O* on the Ir(111)-supported Re monolayer with +2% applied strain by r²SCAN (VASP, free layers: 2, k points: 12, layers: 4) -> O adsorption energy at 1/4 ML -3.69 eV, change in work function at 1/4 ML -0.10 eV
Ir Σ9(221) grain boundary with a vacancy at the loose site by r2SCAN -> segregation energy per defect -1.23 eV, boundary energy 1.46 J/m², excess volume 0.412 Å, specific resistance 0.689 fΩ m²